Calculated properties

Compound, Symmetry, Case, Functional, Result
IrFe5, Cmmm, (021) facet, r2SCAN, surface energy per unit area 2.56 J/m²
anti-NiAs-type niobium nitride, -, O interstitial (O_i), PBEsol, binding energy Eb of one inserted O atom -1.13 eV; effective volume of one added oxygen atom 10.3 Å3; O-induced change in net cell magnetic moment (one atom added) 0.00 μ_B
rhodium monohydride, Fm-3m, spin polarisation off, r2SCAN, G 48.8 GPa; modulus of elasticity in tension 137 GPa
SrZn, Pnma, -, r2SCAN, V/N 31.4 Å³ per atom
ZrTaC2, R-3m, -, LDA, magnetic moment per atom 0.00 μB/atom
CdAg2SiTe2Se2, C2, (100) facet, r²SCAN+rVV10, surface energy per unit area 0.34 J/m²
CuAl2-type iron digermanide, -, -, r2SCAN, Wulff shape elongation 1; flatness of the minimum-surface-energy crystal shape 1.16; ⟨γ⟩_Wulff 1.084 J/m²; ΔEf (5 nm particle) 0.223 eV per atom
PtW, P4/mmm, -, r2SCAN, theoretical VBM–CBM gap 0.00 eV